DFT results

1. Ni₃CoSi₈ (Cmmm): GGA-PBE heat of formation -0.4 eV atom⁻¹